Calculated properties

BiAgCa (P63mc), (10-12)-oriented surface, half a layer of Ag termination above Bi and 2 Ca by r2SCAN+rVV10 -> workfunction 3.20 eV
Al4Ga2O9 (P-3c1), (10-10)-oriented surface, O termination above Al2O2, from the bulk band edges by r2SCAN -> electron affinity (EA) 2.48 eV